Relaxed structures from a DFT study of a Ga vacancy near the interface of SiO2 on GaN(1-100)

They can include metastable forms and reference structures, such as a clean host or a free molecule. Learned potentials proposed many of the starting structures, and made any amorphous part.

A periodic cell (Ga79H4N80O70Si35, charge +4, net moment 1 μB), relaxed in r2SCAN:
268
Lattice="12.7344 0 0 0 10.3688 0 -0.7418 0.9081 25.2844" pbc="T T T"
N 10.847 4.627 0.241
N 1.451 4.803 0.447
Ga 10.89 2.703 0.502
Ga 12.509 5.764 0.476
Ga 1.416 2.842 0.626
N 7.714 4.65 0.617
N 4.569 4.881 0.622
Ga 7.736 8.05 0.642
Ga 10.932 7.999 0.626
Ga 1.474 8.144 0.584
N 10.856 9.916 0.634
N 1.492 10.099 0.573
Ga 4.608 2.928 0.765
Ga 4.582 8.104 0.767
N 4.628 10.056 0.789
Ga 7.732 2.737 0.872
N 7.699 10.012 0.854
Ga 12.539 0.247 1.413
Ga 9.361 5.382 1.4
N 12.517 2.242 1.535
Ga 2.96 5.545 1.536
N 12.586 7.409 1.52
Ga 6.185 5.458 1.601
N 9.371 7.315 1.565
Ga 9.33 0.22 1.677
Ga 3.013 0.341 1.654
N 9.411 2.155 1.67
N 2.978 2.294 1.657
N 6.181 7.399 1.661
N 2.945 7.473 1.671
Ga 6.159 0.3 1.792
N 6.128 2.242 1.801
N 9.144 4.69 3.228
N 12.572 10.025 3.332
Ga 12.514 2.473 3.393
N 2.952 4.846 3.404
Ga 9.384 7.937 3.427
Ga 12.562 8.013 3.365
Ga 9.35 2.78 3.465
Ga 2.985 2.882 3.471
N 6.162 4.823 3.464
Ga 6.182 8.032 3.487
Ga 3.002 8.092 3.473
N 9.33 9.919 3.482
N 2.996 10.035 3.477
Ga 6.159 2.871 3.573
N 6.157 9.977 3.579
N 12.265 4.929 3.84
N 11.272 5.302 4.225
Ga 10.949 10.445 4.338
Ga 1.401 0.243 4.371
Ga 7.769 0.232 4.432
Ga 4.569 0.284 4.448
N 10.934 2.139 4.382
N 1.37 2.242 4.385
N 4.541 2.241 4.442
N 7.779 2.194 4.439
Ga 4.592 5.48 4.372
Ga 7.765 5.461 4.368
N 4.565 7.418 4.417
N 7.787 7.383 4.402
N 1.393 7.455 4.412
N 11.014 7.548 4.372
Ga 1.605 5.588 4.492
Ga 10.935 2.353 6.244
Ga 1.391 2.839 6.235
N 1.392 4.813 6.224
N 4.572 4.812 6.21
N 7.786 4.794 6.211
Ga 7.75 8.042 6.23
Ga 10.977 8.015 6.216
N 1.396 10.017 6.218
N 10.963 10.019 6.248
Ga 7.76 2.828 6.258
Ga 4.568 2.851 6.269
Ga 1.419 8.088 6.264
Ga 4.573 8.052 6.265
N 4.559 9.998 6.265
N 7.758 9.977 6.264
Ga 2.986 0.27 7.195
Ga 6.153 0.257 7.184
N -0.189 2.217 7.172
N 2.963 2.227 7.154
N 6.172 2.218 7.165
N 9.34 2.2 7.201
Ga 6.136 5.449 7.169
Ga 3.053 5.466 7.205
N -0.17 7.435 7.223
N 2.975 7.408 7.206
N 6.169 7.392 7.167
N 9.383 7.405 7.166
Ga -0.158 10.574 7.212
Ga 9.325 10.56 7.205
Ga 0.118 5.592 7.382
Ga 9.053 5.566 7.363
Ga -0.217 2.833 9.036
Ga 2.976 2.844 9.006
Ga 6.17 2.847 9.018
N -0.219 4.798 9.023
N 2.967 4.808 8.996
N 6.181 4.806 8.99
N 9.368 4.789 9.026
Ga 6.153 8.033 9.034
N -0.191 9.992 9.026
N 2.965 9.99 9.004
N 6.155 9.979 8.991
N 9.36 9.988 9.021
Ga 9.345 2.83 9.072
Ga -0.163 8.062 9.15
Ga 2.977 8.05 9.098
Ga 9.388 8.05 9.058
N 1.379 2.193 9.878
N 4.575 2.195 9.88
Ga 4.578 5.456 9.93
N 7.778 7.363 9.873
Ga 7.73 10.635 9.924
N 7.746 2.222 9.966
N 10.939 2.218 9.96
Ga 7.735 5.419 10.018
Ga 10.935 5.445 10.017
Ga 1.423 5.479 10.004
N 4.566 7.401 9.994
N 10.966 7.385 9.978
Ga 1.406 10.597 9.995
Ga 4.564 10.602 9.951
Ga 10.952 10.627 9.967
N 1.418 7.414 10.099
Ga 4.556 2.844 11.705
Ga 1.383 2.865 11.689
N 4.566 4.803 11.707
Ga 7.776 8.04 11.691
N 7.728 9.982 11.702
Ga 10.946 2.855 11.837
N 1.364 4.826 11.761
N 7.781 4.771 11.821
N 10.912 4.801 11.824
Ga 10.966 8.013 11.838
N 1.392 9.938 11.794
N 4.537 9.959 11.751
N 10.952 9.96 11.755
Ga 7.71 2.83 11.863
Ga 4.579 8.028 11.898
Ga 1.432 8.026 12.105
N 2.956 2.22 12.546
N -0.16 2.15 12.636
N 6.255 7.329 12.631
Ga 9.328 10.586 12.648
N 6.09 2.135 12.735
N 9.339 2.15 12.67
Ga 2.997 5.416 12.712
Ga 6.144 5.38 12.713
N 9.324 7.416 12.674
Ga 6.137 10.544 12.714
Ga -0.198 10.554 12.747
Ga -0.211 5.374 12.809
Ga 9.337 5.44 12.85
Ga 2.973 10.615 12.772
N -0.235 7.322 12.932
N 3.1 7.365 13.138
H 9.363 2.437 13.654
Si 2.896 2.852 14.207
O 2.88 4.439 14.19
O 5.994 4.392 14.213
O 6.091 9.524 14.216
O 9.164 9.763 14.226
H 2.903 10.251 14.239
Si 0.031 2.753 14.292
O -0.2 4.335 14.287
Si 6.372 7.954 14.298
Si 9.22 8.169 14.302
O -0.22 9.605 14.297
Si 5.764 2.819 14.363
O 9.402 4.928 14.575
Si 12.159 8.066 14.562
O 1.505 2.282 14.805
O 4.278 2.334 14.842
O 7.831 7.575 14.913
O 5.209 7.045 14.954
Si 3.635 7.462 14.96
O 10.612 7.724 14.957
O 11.635 1.902 15.06
O 6.696 2.098 15.42
O 3.7 8.902 15.726
O 0.188 7.356 15.773
O 2.856 6.418 15.899
Si 9.309 4.649 16.165
Si 11.334 2.251 16.615
O 10.341 3.492 16.608
O 7.864 4.07 16.565
Si 7.248 2.619 16.851
O 8.209 1.381 17.159
O 9.58 5.883 17.16
O -0.011 2.697 17.287
Si 3.889 9.154 17.342
O 10.753 0.971 17.4
Si 0.093 7.57 17.401
Si 2.773 6.393 17.541
O 0.393 9.149 17.58
O 2.787 10.286 17.694
O 1.227 6.567 17.977
O 3.61 7.698 18.016
O 5.285 9.611 18.044
O 6.236 2.846 18.068
Si 9.343 0.996 18.198
O 3.404 5.076 18.226
O 11.447 7.281 18.163
Si 1.415 9.982 18.501
Si 10.086 6.51 18.553
Si 0.386 2.486 18.84
O 9.063 9.947 18.838
O 0.78 0.951 19.092
O 8.904 7.442 19.134
O 1.576 3.475 19.154
O 9.378 2.154 19.33
O 4.08 2.726 19.373
Si 3.061 3.968 19.37
Si 5.667 2.495 19.528
Si 5.617 9.802 19.647
O 1.782 9.005 19.714
O 11.898 2.869 19.807
O 10.4 5.499 19.811
O 6 0.976 19.928
Si 8.537 8.826 19.851
O 6.932 8.938 20.084
Si 10.532 2.337 20.446
O 4.301 9.464 20.559
O 6.295 3.418 20.724
Si 2.879 8.725 20.836
O 3.128 4.571 20.867
O 3.174 7.155 20.893
O 8.095 5.335 21.038
O 10.801 0.89 21.099
Si 9.683 5.029 21.177
O 5.418 5.851 21.237
O 9.412 8.986 21.24
O 9.982 3.466 21.463
Si 6.632 4.8 21.468
Si 3.814 5.848 21.516
O 12.05 8.933 21.79
Si 10.68 9.823 21.808
O 2.061 9.111 22.185
O 10.265 5.77 22.557
Si 0.575 9.261 22.781
O 6.739 4.733 23.113
O 3.431 5.798 23.12
O 0.286 10.847 23.13
O 10.499 10.215 23.392
O 2.632 0.942 23.798
O 5.434 11.109 23.849
O 8.228 11.065 23.781
Si 9.792 6.398 23.941
O 8.231 6.766 23.889
O 5.598 6.881 24.1
Si 9.77 0.996 24.228
Si 1.099 1.329 24.194
Si 6.876 5.927 24.162
O 0.519 8.412 24.186
O 10.197 2.541 24.304
O 0.765 2.886 24.324
Si 4.01 6.661 24.33
Si 4.038 1.349 24.445
H 7.04 8.772 24.422
Si 6.872 1.204 24.481
O 4.089 2.943 24.518
O 10.645 7.706 24.454
O 3.431 8.132 24.522
O 6.988 2.776 24.606
H 1.036 5.866 24.768

A periodic cell (Ga79H4N80O70Si35, charge +2, net moment 1 μB), relaxed in r2SCAN:
268
Lattice="12.7344 0 0 0 10.3688 0 -0.7418 0.9081 25.2844" pbc="T T T"
N 10.838 4.625 0.268
Ga 10.883 2.701 0.534
N 1.435 4.803 0.482
N 7.712 4.65 0.625
N 4.566 4.88 0.632
Ga 12.476 5.739 0.561
Ga 1.458 8.139 0.602
N 10.852 9.912 0.647
N 1.484 10.098 0.586
Ga 1.408 2.841 0.658
Ga 7.738 8.041 0.668
Ga 10.918 7.991 0.664
Ga 4.611 2.926 0.789
Ga 4.58 8.098 0.789
N 4.626 10.053 0.807
Ga 7.742 2.743 0.903
N 7.697 10.008 0.873
Ga 12.531 0.248 1.452
Ga 9.351 5.357 1.522
N 12.582 7.411 1.537
N 12.513 2.236 1.553
Ga 6.192 5.447 1.634
Ga 2.957 5.538 1.563
N 9.356 7.315 1.577
Ga 9.328 0.224 1.712
Ga 3.007 0.336 1.676
N 9.413 2.15 1.69
N 2.978 2.289 1.671
N 6.173 7.392 1.675
N 2.939 7.47 1.678
Ga 6.16 0.298 1.817
N 6.127 2.239 1.816
N 9.263 4.731 3.304
N 12.561 10.022 3.347
Ga 12.496 2.52 3.418
N 2.949 4.84 3.418
Ga 12.538 8.005 3.398
Ga 2.982 2.878 3.491
Ga 9.352 2.858 3.479
N 6.157 4.823 3.484
Ga 9.394 7.923 3.455
Ga 6.188 8.017 3.51
Ga 2.987 8.079 3.492
N 9.331 9.92 3.5
N 2.988 10.026 3.49
Ga 6.169 2.876 3.593
N 6.155 9.967 3.593
N 12.333 4.856 3.699
N 11.419 5.176 4.305
Ga 7.839 5.427 4.345
Ga 1.385 0.239 4.379
Ga 7.776 0.232 4.443
N 1.367 2.233 4.39
N 4.542 2.232 4.449
N 7.781 2.186 4.446
N 10.931 2.151 4.416
Ga 4.593 5.471 4.39
N 1.387 7.434 4.417
N 4.558 7.411 4.423
N 7.782 7.37 4.407
N 11.005 7.537 4.374
Ga 10.939 10.484 4.374
Ga 4.566 0.276 4.457
Ga 1.566 5.556 4.493
Ga 1.381 2.84 6.24
N 1.364 4.805 6.236
N 4.566 4.81 6.23
N 7.804 4.788 6.218
Ga 7.768 8.011 6.236
Ga 10.973 8 6.201
N 1.382 9.997 6.223
Ga 10.934 2.612 6.257
Ga 7.766 2.832 6.257
Ga 4.566 2.852 6.273
Ga 4.567 8.036 6.269
Ga 1.39 8.053 6.275
N 4.556 9.986 6.271
N 7.765 9.961 6.273
N 10.959 9.987 6.253
N -0.197 2.208 7.175
N 2.96 2.213 7.153
N 6.171 2.206 7.165
N 9.346 2.196 7.204
Ga 6.176 5.438 7.153
Ga 3.003 5.454 7.196
Ga 9.27 5.464 7.246
N -0.187 7.394 7.218
N 2.967 7.399 7.208
N 6.166 7.383 7.166
N 9.388 7.372 7.16
Ga -0.191 10.586 7.189
Ga 2.972 10.624 7.183
Ga 6.162 10.613 7.173
Ga 9.352 10.575 7.182
Ga -0.139 5.48 7.257
Ga -0.219 2.83 9.026
Ga 2.972 2.836 8.993
Ga 6.172 2.841 9.005
N -0.214 4.788 9.029
N 2.965 4.796 8.995
N 6.179 4.797 8.986
N 9.364 4.779 9.026
Ga 6.154 8.021 9.018
Ga 9.384 8.021 9.016
N -0.194 9.971 9.011
N 2.964 9.978 9.001
N 6.152 9.969 8.989
N 9.359 9.971 9.008
Ga 9.345 2.827 9.06
Ga -0.171 8.028 9.103
Ga 2.97 8.036 9.084
N 1.378 2.179 9.875
N 4.574 2.186 9.875
Ga 4.576 5.445 9.904
N 7.775 7.358 9.868
Ga 4.562 10.594 9.932
Ga 7.737 10.621 9.902
Ga 10.95 10.607 9.942
N 7.744 2.209 9.963
N 10.938 2.199 9.959
Ga 7.753 5.411 9.971
Ga 10.934 5.421 9.998
Ga 1.398 5.465 9.958
N 4.563 7.393 9.99
N 10.962 7.368 9.969
Ga 1.394 10.582 9.97
N 1.413 7.404 10.094
Ga 4.557 2.841 11.686
Ga 1.383 2.863 11.668
N 1.364 4.825 11.743
N 4.567 4.799 11.694
Ga 7.777 8.031 11.668
N 4.536 9.954 11.743
N 7.727 9.975 11.691
N 10.953 9.95 11.745
Ga 7.712 2.827 11.839
Ga 10.945 2.843 11.816
N 7.784 4.769 11.803
N 10.91 4.79 11.824
Ga 10.963 8.003 11.807
N 1.392 9.93 11.783
Ga 4.579 8.022 11.874
Ga 1.424 8.013 12.062
N 2.956 2.22 12.538
N -0.157 2.143 12.631
N 6.255 7.328 12.624
Ga 9.328 10.579 12.625
N 6.091 2.133 12.73
N 9.338 2.143 12.662
Ga 2.993 5.41 12.684
Ga 6.148 5.375 12.682
N 9.324 7.412 12.664
Ga -0.198 10.544 12.725
Ga 6.138 10.54 12.693
Ga -0.21 5.365 12.786
Ga 9.336 5.433 12.827
Ga 2.97 10.61 12.75
N -0.237 7.316 12.921
N 3.102 7.361 13.128
H 9.361 2.425 13.645
Si 2.898 2.855 14.19
O 2.884 4.442 14.176
O 5.996 4.398 14.2
O 6.095 9.527 14.207
O 9.17 9.762 14.213
H 2.898 10.263 14.223
Si 0.037 2.751 14.274
Si 5.764 2.826 14.345
O -0.197 4.333 14.279
Si 6.375 7.955 14.28
Si 9.222 8.166 14.282
O -0.223 9.603 14.288
Si 12.157 8.063 14.537
O 9.4 4.96 14.574
O 1.51 2.29 14.803
O 4.28 2.344 14.836
Si 3.634 7.462 14.93
O 7.833 7.583 14.907
O 5.213 7.058 14.957
O 10.611 7.726 14.951
O 11.647 1.903 15.06
O 6.691 2.121 15.423
O 3.688 8.901 15.712
O 0.183 7.358 15.761
O 2.861 6.422 15.885
Si 9.312 4.669 16.157
Si 11.333 2.263 16.604
O 10.332 3.497 16.591
O 7.863 4.101 16.566
Si 7.24 2.654 16.847
O 8.199 1.416 17.173
O 9.598 5.882 17.177
O -0.021 2.713 17.294
Si 3.893 9.155 17.321
O 10.746 0.987 17.395
Si 0.098 7.575 17.383
Si 2.78 6.4 17.522
O 0.401 9.154 17.567
O 2.795 10.291 17.685
O 1.233 6.575 17.962
O 3.618 7.702 18.004
O 5.289 9.616 18.024
O 6.229 2.888 18.066
Si 9.341 1.029 18.2
O 3.408 5.084 18.215
O 11.46 7.291 18.165
Si 1.423 9.982 18.491
Si 10.097 6.525 18.564
Si 0.391 2.49 18.839
O 9.053 9.982 18.842
O 0.783 0.951 19.08
O 1.593 3.467 19.138
O 8.915 7.472 19.12
O 9.395 2.193 19.325
O 4.095 2.758 19.404
Si 3.065 3.991 19.374
Si 5.683 2.521 19.532
Si 5.621 9.819 19.626
O 1.794 9.001 19.698
O 11.917 2.881 19.82
O 10.409 5.537 19.838
Si 8.542 8.85 19.849
O 6.016 0.993 19.894
O 6.933 8.953 20.07
Si 10.541 2.36 20.453
O 4.301 9.502 20.536
O 6.328 3.42 20.732
Si 2.886 8.751 20.836
O 3.096 4.616 20.86
O 3.212 7.19 20.91
O 8.101 5.35 21.04
O 10.797 0.904 21.084
Si 9.691 5.058 21.208
O 5.417 5.832 21.237
O 9.418 9.006 21.233
O 9.994 3.489 21.467
Si 6.647 4.804 21.491
Si 3.816 5.865 21.536
O 12.058 8.966 21.787
Si 10.682 9.846 21.818
O 2.061 9.155 22.167
O 10.265 5.783 22.587
Si 0.579 9.298 22.79
O 6.757 4.732 23.124
O 3.423 5.808 23.128
O 0.287 10.884 23.127
O 10.494 10.241 23.388
O 2.628 0.942 23.818
O 8.221 11.07 23.799
O 8.23 6.765 23.885
O 5.429 11.115 23.864
Si 9.79 6.403 23.989
O 5.595 6.864 24.08
Si 1.096 1.337 24.224
Si 6.883 5.925 24.191
O 0.538 8.447 24.178
Si 9.762 1.001 24.258
O 10.186 2.547 24.318
O 0.771 2.897 24.345
Si 4.014 6.659 24.352
H 7.003 8.774 24.443
Si 6.867 1.205 24.513
Si 4.034 1.348 24.473
O 4.075 2.943 24.533
O 10.646 7.711 24.48
O 3.445 8.136 24.526
O 6.971 2.778 24.63
H 1.002 5.876 24.8

A periodic cell (Ga79H4N80O70Si35, charge +1), relaxed in r2SCAN:
268
Lattice="12.7344 0 0 0 10.3688 0 -0.7418 0.9081 25.2844" pbc="T T T"
N 10.837 4.631 0.277
N 1.431 4.808 0.498
Ga 10.885 2.705 0.553
N 7.707 4.653 0.627
N 4.565 4.885 0.638
Ga 12.471 5.741 0.59
Ga 1.456 8.145 0.611
N 1.482 10.105 0.595
Ga 1.404 2.845 0.68
Ga 7.736 8.046 0.679
Ga 10.917 7.999 0.677
N 10.851 9.919 0.654
Ga 4.611 2.929 0.805
Ga 4.578 8.1 0.801
N 4.626 10.057 0.816
Ga 7.746 2.747 0.923
N 7.697 10.013 0.883
Ga 12.529 0.255 1.474
Ga 9.341 5.365 1.533
N 12.582 7.424 1.542
N 12.511 2.239 1.567
Ga 2.956 5.54 1.58
N 9.354 7.322 1.581
Ga 9.329 0.229 1.732
Ga 3.006 0.339 1.691
N 9.416 2.153 1.703
N 2.979 2.292 1.68
Ga 6.191 5.448 1.651
N 6.172 7.394 1.681
N 2.937 7.473 1.681
Ga 6.16 0.301 1.832
N 6.127 2.242 1.826
N 9.241 4.726 3.296
Ga 12.487 2.53 3.441
N 2.95 4.84 3.425
Ga 12.534 8.02 3.412
N 12.551 10.035 3.36
Ga 2.979 2.878 3.506
Ga 9.362 2.861 3.503
N 6.153 4.822 3.492
Ga 9.398 7.931 3.469
Ga 6.189 8.014 3.524
Ga 2.983 8.076 3.504
N 9.341 9.931 3.515
N 2.985 10.023 3.496
Ga 6.172 2.876 3.609
N 12.37 4.87 3.599
N 6.154 9.965 3.601
N 11.45 5.19 4.197
Ga 1.381 0.237 4.393
Ga 10.934 0.173 4.411
N 1.368 2.228 4.394
Ga 7.841 5.423 4.365
Ga 4.59 5.465 4.405
N 1.384 7.432 4.417
N 4.556 7.406 4.425
N 7.784 7.369 4.409
N 11.007 7.523 4.37
Ga 7.778 0.228 4.459
Ga 4.565 0.272 4.467
N 4.542 2.227 4.454
N 7.78 2.18 4.451
N 10.934 2.199 4.463
Ga 1.559 5.551 4.504
Ga 1.365 2.837 6.25
N 1.33 4.798 6.234
N 4.561 4.807 6.24
N 7.825 4.783 6.224
Ga 10.97 7.994 6.204
N 1.369 9.983 6.229
Ga 4.564 2.849 6.281
Ga 7.778 2.83 6.269
Ga 10.933 2.894 6.302
Ga 1.362 8.03 6.289
Ga 4.564 8.023 6.276
Ga 7.788 7.987 6.253
N 7.773 9.947 6.281
N 4.553 9.975 6.275
N 10.956 9.969 6.253
Ga 6.204 5.425 7.15
N 9.4 7.329 7.148
N 2.956 2.201 7.15
N 6.171 2.194 7.163
N 9.359 2.195 7.203
N 12.522 2.207 7.174
Ga 2.968 5.44 7.19
Ga 9.448 5.369 7.163
Ga 12.411 5.385 7.181
N -0.206 7.345 7.207
N 2.959 7.388 7.205
N 6.166 7.373 7.164
Ga 2.961 10.611 7.18
Ga 6.167 10.601 7.17
Ga 9.37 10.599 7.174
Ga 12.521 10.61 7.179
Ga -0.221 2.824 9.02
Ga 2.966 2.824 8.988
Ga 6.173 2.829 9
N -0.217 4.776 9.025
N 2.959 4.783 8.992
N 6.178 4.783 8.985
N 9.363 4.767 9.02
Ga 6.154 8.007 9.011
Ga 9.384 7.991 8.986
N -0.198 9.951 8.998
N 2.962 9.964 8.999
N 6.15 9.956 8.988
N 9.359 9.951 8.996
Ga 9.344 2.821 9.053
Ga -0.18 7.998 9.071
Ga 2.964 8.021 9.076
N 1.377 2.162 9.875
N 4.571 2.174 9.871
Ga 1.376 5.449 9.931
Ga 4.573 5.431 9.889
Ga 7.77 5.396 9.94
N 7.774 7.347 9.86
Ga 4.559 10.582 9.922
Ga 7.744 10.605 9.888
Ga 10.948 10.588 9.927
N 7.742 2.192 9.961
N 10.937 2.179 9.96
Ga 10.931 5.397 9.986
N 10.958 7.349 9.962
N 4.559 7.38 9.985
Ga 1.384 10.565 9.955
N 1.407 7.391 10.087
Ga 4.555 2.831 11.676
Ga 1.382 2.855 11.658
N 1.363 4.817 11.733
N 4.565 4.789 11.685
Ga 7.778 8.018 11.652
N 4.534 9.944 11.738
N 10.951 9.937 11.739
N 7.726 9.962 11.685
Ga 7.713 2.818 11.826
Ga 10.943 2.829 11.805
N 7.783 4.76 11.793
N 10.909 4.776 11.825
Ga 10.96 7.989 11.787
N 1.389 9.918 11.775
Ga 4.579 8.01 11.861
Ga 1.417 7.999 12.037
N 2.955 2.211 12.535
N -0.157 2.132 12.631
N 6.254 7.318 12.617
Ga 9.327 10.566 12.612
N 6.09 2.123 12.726
N 9.336 2.131 12.658
Ga 2.989 5.399 12.668
Ga 6.151 5.364 12.663
N 9.323 7.401 12.657
Ga -0.2 10.532 12.711
Ga 6.138 10.53 12.68
Ga 2.966 10.6 12.738
Ga -0.211 5.353 12.773
Ga 9.334 5.421 12.812
N -0.239 7.306 12.914
N 3.102 7.352 13.123
H 9.357 2.411 13.642
Si 2.9 2.849 14.181
O 2.889 4.436 14.169
O 5.996 4.393 14.19
O 6.096 9.52 14.201
O 9.171 9.753 14.206
H 2.892 10.26 14.213
Si 0.04 2.746 14.266
Si 5.763 2.821 14.333
O -0.193 4.327 14.276
Si 6.376 7.947 14.268
Si 9.222 8.157 14.269
O -0.228 9.598 14.283
Si 12.154 8.055 14.521
O 9.398 4.969 14.573
O 1.513 2.288 14.805
O 4.28 2.339 14.835
Si 3.635 7.455 14.913
O 7.833 7.577 14.901
O 10.611 7.718 14.946
O 5.214 7.057 14.957
O 11.652 1.905 15.066
O 6.691 2.126 15.422
O 3.683 8.894 15.705
O 0.182 7.358 15.753
O 2.863 6.42 15.88
Si 9.31 4.679 16.151
Si 11.334 2.276 16.603
O 10.331 3.508 16.592
O 7.861 4.112 16.567
Si 7.233 2.667 16.841
O 8.19 1.432 17.186
O 9.592 5.887 17.182
O -0.024 2.728 17.302
Si 3.893 9.151 17.309
O 10.743 1.004 17.4
Si 0.098 7.576 17.37
Si 2.781 6.401 17.512
O 0.403 9.155 17.561
O 2.798 10.289 17.68
O 1.234 6.578 17.955
O 3.62 7.701 18.001
O 5.29 9.616 18.016
O 6.217 2.906 18.058
Si 9.34 1.05 18.205
O 3.405 5.086 18.212
O 11.463 7.294 18.159
Si 1.426 9.981 18.484
Si 10.097 6.535 18.563
Si 0.392 2.492 18.842
O 9.055 10.005 18.854
O 0.784 0.951 19.072
O 1.597 3.464 19.145
O 8.921 7.491 19.116
O 9.397 2.216 19.328
O 4.099 2.774 19.423
Si 3.064 4.003 19.379
Si 5.688 2.535 19.528
Si 5.622 9.829 19.615
O 1.799 9.002 19.692
O 11.925 2.883 19.832
O 10.41 5.554 19.844
O 6.022 1.003 19.876
Si 8.545 8.865 19.852
O 6.934 8.963 20.066
Si 10.541 2.374 20.46
O 4.3 9.523 20.527
O 6.344 3.425 20.727
Si 2.889 8.769 20.837
O 3.083 4.641 20.859
O 3.227 7.212 20.926
O 8.103 5.365 21.04
O 10.786 0.916 21.087
Si 9.693 5.076 21.216
O 5.415 5.828 21.238
O 9.417 9.016 21.237
O 9.999 3.507 21.471
Si 6.652 4.809 21.495
Si 3.816 5.877 21.546
O 12.059 8.987 21.789
Si 10.679 9.86 21.827
O 2.059 9.185 22.159
O 10.267 5.798 22.593
Si 0.581 9.321 22.795
O 6.764 4.732 23.123
O 3.42 5.814 23.134
O 0.287 10.906 23.131
O 10.491 10.256 23.393
O 2.626 0.953 23.829
O 8.218 11.08 23.807
O 8.23 6.763 23.887
O 5.428 11.126 23.873
Si 9.792 6.41 24.003
O 5.595 6.858 24.07
Si 1.095 1.349 24.241
Si 6.883 5.923 24.198
O 0.547 8.467 24.177
Si 9.759 1.011 24.273
O 10.182 2.558 24.325
O 0.771 2.909 24.358
Si 4.015 6.662 24.363
Si 6.866 1.213 24.529
Si 4.033 1.354 24.488
O 4.074 2.95 24.542
O 10.645 7.72 24.487
O 3.454 8.143 24.529
H 6.994 8.778 24.453
O 6.97 2.786 24.644
H 0.996 5.879 24.816
